When In₂PSb (P-4m2, #115) is calculated with vdW-DF-cx, the formation energy is -0.08 eV/atom.